DFT results

otherwise H-covered Si(001)-2×1, band of the wag of AsH2 bonded to Ge (one mode per cell) at the reacting site after the step AsH3(g) → AsH2* + H* (at the two atoms of one dimer (bare Ge and bare Ge)), 2.4 nm² cell by rev-vdW-DF2 (remark: the product may have lower forms) => harmonic frequency ω 567 cm-1
amorphous SiO2 with 4.1 OH per nm², band of the O-H stretch of hydrogen-bonded OH bonded to Si (one mode per cell) at the reacting site before the step O-H* + (O)2HfCl2* → (O)3HfCl* + HCl (earlier: HfCl4 binds at O-H and loses Cl as HCl, then the grafted group loses Cl as HCl to another O-H), 1.5 nm² cell by rev-vdW-DF2 (remark: such values missed their lab check in r2SCAN+rVV10; one small patch, and a learned potential made the glass) => harmonic frequency ω 3472 cm-1
alpha-Al₂O₃, carbon dopant on an oxygen site (CO), charge +2, C1 symmetry, local vibrational mode: the only one by PBEsol at r2SCAN's lattice (remark: its lab check passed, but had no case like this; may lie within the host's longitudinal optical band) => harmonic frequency ω 904 cm-1
gaseous ReCl2⁻, quintet, anion of: rhenium dichloride by ωB97X-D3(BJ) => harmonic vibrational wavenumber (mode 1 of 4, in increasing order) 84 cm-1, harmonic vibrational wavenumber (mode 2 of 4, in increasing order) 86 cm-1, harmonic vibrational wavenumber (mode 3 of 4, in increasing order) 330 cm-1, harmonic vibrational wavenumber (mode 4 of 4, in increasing order) 334 cm-1
β-Si₃N₄ (#176), magnesium–hafnium defect pair (MgSi–HfSi), charge 0, C1 symmetry, local vibrational mode: the 3rd highest of 4, mostly of atoms other than the defect's Mg, in a phonon gap by PBEsol at r2SCAN's lattice (remark: its lab check passed, but had no case like this) => harmonic frequency ω 780 cm-1
monoclinic HfO₂ (#14), lutetium–carbon defect pair (LuHf–CO), charge 0, at a 3-fold site of O, C1 symmetry, local vibrational mode: the only one by r²SCAN (remark: its lab check passed, but had no case like this) => harmonic frequency ω 875 cm-1, ω_harm (¹²C → ¹³C at the defect's C) 851 cm-1, ¹⁸O-labelled mode wavenumber in the harmonic approximation (label replacing one ¹⁶O at 1.48 Å from the C of the defect) 866 cm-1
HfSiO4 (I41/amd), Si on Hf's site next to a vacancy of O, charge +2, Cs symmetry, local vibrational mode: the 3rd highest of 5, mostly of atoms other than the defect's Si, in a phonon gap by PBEsol at r2SCAN's lattice (remark: its lab check passed, but had no case like this) => harmonic frequency calculated in the 96-atom host supercell 773 cm-1
4H-SiC (P63mc), interstitial C next to interstitial O, 4H polytype, charge +2, Cs symmetry, local vibrational mode: the 2nd highest of 6 found about its light atoms by r²SCAN (remark: further local modes may be missing) => harmonic frequency ω 1103 cm-1, ω_harm (¹²C → ¹³C at the defect's C) 1085 cm-1, harmonic wavenumber after ¹⁶O → ¹⁸O isotopic substitution of the defect's oxygen 1101 cm-1, harmonic frequency with one ¹²C atom 1.43 Å from the defect's C replaced by ¹³C 1086 cm-1
diamond(111) with each topmost C atom bonded to one H atom, band of the bend of CH bonded to three C (mixed with the motion of the slab's own bonds; 8 modes per cell) at the reacting site after the step C-H* + MoO2Cl2 → C-MoO2Cl* + HCl, cell area 0.9 nm² by GGA-PBEsol (remark: the product may have lower forms) => intensity-weighted band centre (harmonic) 1236 cm-1
zinc-blende SiGe, fluorine interstitial (Fᵢ), an ordered alloy, charge -1, C3v symmetry, local vibrational mode: the highest of 3, mainly a stretch of Si-F, in a phonon gap by r²SCAN (remark: its lab check passed, but had no case like this; the cell may be too small; may depend on the cell's size and k-points) => harmonic frequency ω 333 cm-1, harmonic LVM frequency ω with one ³⁰Si instead of ²⁸Si at a distance of 1.85 Å from the defect F atom 330 cm-1
otherwise H-covered Ge(110), band of the bend of GeH bonded to three Ge (4 modes per cell) at the reacting site before the step SiH3* → SiH* + H2(g) (at two bonded surface atoms (Ge-SiH3 and Ge-H)), 1.4 nm² cell by GGA-PBEsol => intensity-weighted band centre (harmonic) 536 cm-1